Calculated properties

Within r²SCAN+rVV10, a Cl atom (bonded to Ge of the surface) of reacted SOCl2 (split into ClOS (on Si) and Cl (on Ge)) on hydrogen-passivated Si0.5Ge0.5(100)-2×1 surface (one H on each dimer atom) (surface coverage 0.82 nm⁻²) (remark: one random arrangement of the alloy; other products may be lower) is found to have a bond length between adsorbate Cl and surface Ge of 2.19 Å and a z coordinate relative to the highest non-hydrogen atom of the slab without adsorbate of 2.1 Å.
A Cl atom (in Cl3Ge; bonded to Ge, and to Si of the surface) of reacted GeCl4 (split into Cl3Ge (on Co and Si) and Cl (on Co and Si)) on bare CoSi2(111), ending in a Si-Co-Si trilayer (coverage 0.91 per nm²) was studied in r²SCAN+rVV10 (remark: other products may be lower), where its r(Cl-Ge) equals 2.61 Å, its bond length between adsorbate Cl and surface Si equals 2.22 Å and its z coordinate relative to the highest non-hydrogen atom of the slab without adsorbate equals 2.1 Å.